First-principles data

[r2SCAN] Mo1 Nb1 S4, two-dimensional crystal, uniaxially strained in-plane by -0.75%, normal to a shortest lattice vector: work function = 6.16 eV
[PBEsol] AlVTe4, sheet (remark: not the ground state): work function = 4.93 eV
[r2SCAN] Ca1 Ge1 Se3, two-dimensional crystal (remark: doubtful): work function = 6.99 eV
[PBE] CrSe2, sheet: work function = 5.53 eV
[RPBE] Br4 La1 Nd1, two-dimensional crystal, ε_biax = +3% in plane: work function = 3.95 eV
[PBEsol] C, sheet (remark: doubtful): work function = 4.31 eV
[PW91] S4 Ta1 W1, two-dimensional crystal: work function = 5.89 eV
[PBEsol] Mo1 Re1 Se4, two-dimensional crystal, in the MoReS₄ lattice: work function = 4.29 eV
[PBE] Re1 S4 Ti1, two-dimensional crystal, ε_biax = +0.75% in plane: work function = 5.84 eV
[PBE] S2 Te2 V1 W1, two-dimensional crystal (remark: doubtful): work function = 4.63 eV
[r²SCAN+SOC] Re1 Se1 Te1, two-dimensional crystal (remark: doubtful): work function = 4.43 eV
[PBE] Hf2 Se6 Ta1, two-dimensional crystal, ε_biax = +3.2% in plane: work function = 4.93 eV
[r2SCAN] niobium ditelluride (NbTe₂), two-dimensional crystal, in the VTe₂ lattice: work function = 4.75 eV
[r2SCAN] tungsten diselenide (WSe₂), two-dimensional crystal, in the PtSe₂ lattice: work function = 5.00 eV
[PBEsol] Ge1 Pb1 Te2 Tl2, two-dimensional crystal, uniaxial ε = +2.4% along the shortest lattice translation (remark: doubtful): work function = 5.21 eV
[LDA] Se6 V1 Zr2, two-dimensional crystal: work function = 5.60 eV
[PBEsol] VS2, sheet: work function = 5.93 eV
[r2SCAN] Nb1 Se8 Ta3, two-dimensional crystal: work function = 4.95 eV
[HSE06] Cr1 Se8 Ta3, two-dimensional crystal (remark: doubtful: this k-mesh is coarse for a metal): work function = 4.78 eV
[PBEsol] nickel oxide (NiO), two-dimensional crystal, ε_biax = +0.75% in plane: work function = 4.99 eV
[PBEsol] Ga2 Ge1 Te4, two-dimensional crystal: work function = 4.91 eV
[PBE] Au2 S1 Te2, two-dimensional crystal: work function = 4.77 eV
[r2SCAN] Mo1 Re1 S3 Se1, two-dimensional crystal, ε_xx = +1.5%, other strain components zero, x ∥ shortest lattice vector (remark: doubtful): work function = 4.71 eV
[PBE] Au1 In1 S2, two-dimensional crystal, in the AuInSe₂ lattice (remark: doubtful): work function = 4.78 eV
[HSE03] Br1 In1 P1 Ta1, two-dimensional crystal (remark: doubtful: the step to a band edge, which was taken from another method's bands, may not hold here): work function = 3.94 eV
[PBEsol] O2 Si1 V2, two-dimensional crystal: work function = 5.66 eV
[HSEsol] As1 Cl1 V1, two-dimensional crystal (remark: doubtful: this k-mesh is coarse for a metal): work function = 3.77 eV
[PBE] NbMoSe4, sheet, -1.6% biaxial strain in its plane: work function = 5.42 eV
[PBE] ZrSnSe4, sheet: work function = 5.98 eV
[PBEsol] niobium disulfide (NbS₂), two-dimensional crystal, ε_biax = +3% in plane: work function = 6.18 eV
[WC] Zr2TaTiSe8, sheet (remark: doubtful): work function = 5.12 eV
[revPBE] Hf1 Sr1 Te6, two-dimensional crystal, ε_biax = +4% in plane (remark: doubtful): work function = 5.19 eV